Computed values

Compound; Space group; Functional; Remark; Lowest optical phonon at the zone centre (negative if imaginary) [cm⁻¹]
rhombohedral Mg4Pd3Au; R-3m; PBEsol; -; 70.43
tetragonal Rb2CaCl2I2; I4/mmm; PET-MAD-S 1.6 (machine-learned potential); -; 32.25
rhombohedral YTi6Sn4; R-3m; PBEsol; -; 67.59
Hf4MnRh3; P4/mmm; r2SCAN; -; 53.02
tetragonal HfAsP; P4/nmm; PBEsol; -; 63.01
cubic Rb2MnHgCl6; Fm-3m; MACE-MPA-0 (machine-learned potential); not the ground state; -40.59
tetragonal CoPtCuAl5; P4mm; PBEsol; -; 63.57
MgScGa; P63/mmc; PBEsol; -; 97.74
orthorhombic Mn2HfWO8; Cmmm; PET-OMat-S (machine-learned potential); not the ground state; 90.81
tetragonal Mg4ScZn5; P4/mmm; PBEsol; -; 64.87
monoclinic Cu2SbTe3; Cc; PBEsol; -; 23.99
monoclinic In3Se4; C2/m; PET-OMat-S (machine-learned potential); -; 46.40
orthorhombic BaHfS3; Cmcm; PET-OMAD-S (machine-learned potential); -; 18.18
rhombohedral Ca2Y2Au3; R-3m; PET-MAD-S 1.6 (machine-learned potential); -; 53.04
tetragonal V7Rh; I4/mmm; PBEsol; -; 161.3
double perovskite Ca2AlNbO6; -; MACE-MPA-0 (machine-learned potential); -; 112.3
tetragonal Mg5Au4Ge; P4/mmm; MACE-MPA-0 (machine-learned potential); -; 32.49
hexagonal Ta3Se4; P63/m; PET-OMat-S (machine-learned potential); -; 53.32
hexagonal Sc2HfB6; P6/mmm; MACE-MPA-0 (machine-learned potential); -; 188.7
tetragonal Ta4W5Mo; P4/mmm; PBEsol; -; 48.49
orthorhombic LaY4P5; Immm; PBEsol; -; 81.00
Y2Ga3Al3; R-3m; MACE-MPA-0 (machine-learned potential); -; 45.82
monoclinic Sr2ZnAl3; Cm; PBEsol; -; 88.92
tetragonal TiNbPdZn; P4mm; PBEsol; -; 98.94
trigonal Li2BaSrBi2; P-3m1; PBEsol; -; 51.80
trigonal Nb3CrAl2C2; P3m1; r2SCAN; -; 89.31
tetragonal YRhBi2; P4/nmm; PBEsol; -; 41.28
tetragonal HfRu2Si2; I4/mmm; PBEsol; -; 82.76
tetragonal BaMgAsH; P4/nmm; PET-OMat-S (machine-learned potential); -; 68.47
Pt7Ag5; C2/m; EAM (force field); -; 63.51
NbSn2S6; P-31m; rVV10; -; -102.3
tetragonal SrRhNiGa2; I-4m2; PET-OMat-S (machine-learned potential); -; 104.3